Computed values

HISS run on GaAlSeS, 2D sheet, two monolayers stacked with a 180° twist, selenium above selenium (remark: doubtful) finished: conduction band minimum below the vacuum level = 3.2 eV
LDA run on PbZnSeTe, 2D sheet, two monolayers stacked with a 180° twist, selenium above tellurium (remark: doubtful) finished: conduction band minimum below the vacuum level = 4.6 eV
LDA run on Te2Se, 2D sheet (remark: doubtful) finished: conduction band minimum below the vacuum level = 5.1 eV
PBEsol+D3(BJ) run on GaSe, sheet finished: conduction band minimum below the vacuum level = 3.7 eV
rev-vdW-DF2 run on Po3Bi2, 2D sheet, two monolayers stacked with a 180° twist, polonium above deeper-lying polonium (remark: doubtful) finished: conduction band minimum below the vacuum level = 4.7 eV
LDA run on scandium(III) selenide (Sc2Se3), 2D sheet finished: conduction band minimum below the vacuum level = 5.2 eV
HSE06@PBE run on In2SeS, 2D sheet, bilayer, 0° twist, S at the hollow site (remark: doubtful) finished: conduction band minimum below the vacuum level = 4.2 eV
HSE run on GeSb2Se4, sheet (remark: doubtful) finished: conduction band minimum below the vacuum level = 5.4 eV